Calculated properties

At the DFT-PBEsol level, MnPt2Co3 (C2/m, No. 12) shows an average Pt-site bond length (8 nearest neighbors) of 2.576 angstrom.